First-principles data

HSE06 gives a sheet of GeS a computed E_gap of 2.37 eV.